Simulation summary

When H2 adsorbed on a full inhibitor layer of 2,2,6,6-tetramethyl-3,5-heptanedione (enol) (bound by Hthd + OH* → C11H19O2* + H2O; 1.4 per nm²) on amorphous SiO2 with 4.1 OH/nm² (1.45 nm² cell, gas at 10 Pa) is calculated with transition-state theory on ωB97M-V//r²SCAN+rVV10 (remark: r2SCAN+rVV10 missed its lab check on layers' densities and losses; one patch of a glass that a learned potential made; the reference surface relaxed to a lower form; the slab has a lower form), the lg θ_eq for molecular adsorption at 250 °C, with no reactions considered is -8.2.